DFT results

Si dangling bond (backed by two Ge and one O) with added SH near the interface of HfO2/SiO2 on Si0.75Ge0.25(001) strained to Si, d = 0.4 Å from interface 4 into Si0.75Ge0.25, lower Si0.75Ge0.25(001)/SiO2 interface
functional: HSE06
remark: one site in one model; the site was built around H, so may be tight; a lower structure may be missing; not checked against measurements
passivation reaction energy (negative if exothermic) exchanging atoms with orthorhombic S8 and H2 molecules (Fermi level at mid-gap of Si0.75Ge0.25): -2.11 eV
passivation reaction energy (negative if exothermic) from H2S, releasing 1/2 H2 (Fermi level at mid-gap of Si0.75Ge0.25): -1.68 eV

Si dangling bond (backed by three O) with added SH near the interface of SiO2 on Si(001), 3.1 Å deep in a-SiO2, measured from interface 1
functional: HSE06
remark: one site in one model; the site was built around H, so may be tight; a lower structure may be missing; not checked against measurements
passivation reaction energy (negative if exothermic) exchanging atoms with orthorhombic S8 and H2 molecules (Fermi level at mid-gap of Si): -2.77 eV
energy of the passivation reaction consuming H2S and liberating 1/2 H2, for a Fermi level in the middle of the Si gap (negative values exothermic): -2.34 eV